Computed values

Formula	Case	Theory	Remark	Decadic logarithm of the maximum rate coefficient in s⁻¹ at 300 °C in 100 Pa of N2
gas-phase reaction Ir(Me-amd)(CO)2 → Ir(Me-amd)(CO) + CO	Me-amd: N,N'-dimethylacetamidinate	a collision-limit estimate on ωB97M-V//PBE0-D3(BJ) with Lindemann falloff	not checked against measurements	-5.8